DFT results

Q: What does DFT-r2SCAN give for a substitutional Mn impurity at the Ga site in wurtzite GaN (global-minimum configuration found for each charge state) (remark: not checked against measurements)?
A: The relaxation volume (charge 0) is 1.3 Å³, the slope of the formation energy with tensile biaxial strain in the (001) plane (charge 0) is -32 meV/%, the slope of the formation energy with tensile strain under uniaxial stress along [100] (charge 0, minimum over orientations) is -19 meV/% and the slope of the formation energy with tensile strain under uniaxial stress along [100] (charge 0, maximum over orientations) is 6 meV/%.

Task: estimate the optB88-vdW//rev-vdW-DF2 result for TiNF3_ad → TiF3_ad + N_ad on TiN(100) (mixed N and Ti termination) (remark: the same calculation in rev-vdW-DF2 missed its lab check; the saddle has no imaginary mode on a rigid slab; the top lies below the separated reactants or products).
Answer: activation barrier from the adsorbed reactant 2.69 eV

Q: What does r2SCAN+rVV10 give for the reaction Ga(CH3)3(g) → Ga(CH3)2* + CH3* (dissociative adsorption; Ga(CH3)2 goes to the N atom and CH3 to the Ga atom) at two bonded surface atoms (bare Ga and bare N) on clean GaN(10-10), with one In atom in the nearest like top site that isn't bonded to the site (1.32 nm² cell) (remark: not checked against measurements)?
A: The adsorption energy before reaction (negative if bound) is -1.74 eV and the reaction energy (from the separated reactants to the product) is -2.53 eV.

Task: estimate the PBE0-D3(BJ)/SMD//B3LYP-D4 result for the aqueous cleavage of the Zn-O bond of Zn(OH)(H2O)2-OZn(OH)(H2O)2 (a cluster model of an oxide of In, Ga, Zn or Sn, such as IGZO or ITO) by NH2OH (by its O) (3 additional explicit H₂O, etchant at 1 mol L⁻¹, path starting with binding of the new group at the metal center) (remark: this method missed its lab check; the metal has fewer neighbors than in many solids, so may react far more easily than its film; the metal may hold too few waters; ωB97M-V's barriers on metals are below measured ones; forms with a further bridge, which can be much lower, were left out).
Answer: Gibbs energy barrier at 25 °C (largest rise from the reactants or any minimum reached first, even off the path) 45.2 kJ/mol and log10 of the Eyring rate per bond in s⁻¹ (25 °C, 1 mol/L of etchant) 4.9

Q: What does CCSD(T)//PBE0-D3(BJ) give for the gas-phase reaction ZnMe2 + H2O → ZnMe(OH) + CH4 (remark: not checked against measurements; the barrier from the reactants' complex may be much higher)?
A: The activation enthalpy at 298 K (one step, from separated reactants) is 78.1 kJ/mol.

Q: What does r2SCAN on r2SCAN+rVV10 geometries give for a freestanding (011)-oriented ZrO2 thin film 8 cation layers thick, cut from the ferroelectric orthorhombic Pca2_1 phase (polar c axis, 1×2 supercell, 3 OH⁻ adsorbed on the positive surface and as many H⁺ on the negative surface per 76 Å² cell) (remark: not checked against measurements; includes the effect of the field from its faces' net charge; it may have no barrier to the lower form; rough, as the bare film leaves this phase; only metastable)?
A: The energy change from the bare film (per pair of charges put on the faces, taking up H2O, negative if favorable) is -1.151 eV.

Q: What does PBE0-D3(BJ)//ωB97X-D3(BJ) give for gaseous S(O)H (name: hydridooxosulfur) (remark: not checked against measurements)?
A: The vertical ionization energy is 10.34 eV, the adiabatic ionization energy is 10.22 eV, the vertical electron affinity is 1.00 eV and the anion vertical detachment energy is 1.23 eV.

Q: What does RPBE give for diffusion of the Al_Cu-Vac_Cu complex in Cu (Fm-3m) (path: the lowest for long-range travel) (remark: a rival form or path lies close; the same calculation in PBEsol missed its lab check)?
A: The lowest principal value of the saddle's elastic dipole less the ground state's orientation average (positive if it expands the crystal) is -0.7 eV, the middle principal value of the saddle's elastic dipole less the ground state's orientation average (positive if it expands the crystal) is -0.1 eV and the highest principal value of the saddle's elastic dipole less the ground state's orientation average (positive if it expands the crystal) is 5.1 eV.